First-principles data

| Compound | Symmetry | System | Theory | Remark | Smallest-magnitude principal value of the ²⁵Mg hyperfine tensor [MHz] | Intermediate-magnitude principal value of the ²⁵Mg hyperfine tensor [MHz] | ²⁵Mg principal hyperfine coupling constant of largest magnitude [MHz] |
|---|---|---|---|---|---|---|---|
| magnesium oxide | - | O vacancy defect next to Ga substituting for Mg, charge 0, spin 1/2, about C4v symmetry, nucleus: Mg with 6 O at 2.03 to 2.12 Å, 4.25 Å from the atom with the most spin, mean of 4 alike | HSE06 | the isotropic part lacks core polarization | -2.47 | -2.48 | -3.09 |
| alpha-quartz silica | P3₂21 | Mg substituting for Si next to Hf substituting for Si, charge -1, spin 1/2, about C1 symmetry, nucleus: Mg with 4 O at 1.83 to 2.03 Å, part of the defect, 2.03 Å from the atom with the most spin | HSE06 | HSE06, which gave the structure, may spread the hole too far; the isotropic part lacks core polarization | 3.01 | 3.73 | 3.89 |
| β-silicon carbide | - | Mg substituting for Si, 3C polytype, charge -1, spin 1/2, about C3v symmetry, nucleus: Mg with 4 C at 2.06 to 2.20 Å, part of the defect, 2.2 Å from the atom with the most spin | HSE06 | the isotropic part lacks core polarization | 0.05 | 9.96 | 9.96 |
| monoclinic gallium(III) oxide | - | Zn substituting for Ga next to Mg substituting for Ga, charge -1, spin 1/2, on the Ga site with 4 O at a mean 1.84 Å and the Ga site with 6 O at a mean 2.00 Å, about C1 symmetry, nucleus: Mg with 6 O at 2.01 to 2.14 Å, part of the defect, 2.07 Å from the atom with the most spin | HSE06 | the isotropic part lacks core polarization | 1.65 | 2.47 | 2.47 |
| orthorhombic hafnia | Pca2₁ | Sc substituting for Hf next to Mg substituting for Hf, charge 0, spin 1/2, about C1 symmetry, nucleus: Mg with 7 O at 1.98 to 2.43 Å, part of the defect, 2.43 Å from the atom with the most spin | HSE06 | a lower, rearranged state exists; the electron may be partly the host's own; the isotropic part lacks core polarization | 0.44 | 1.16 | 1.18 |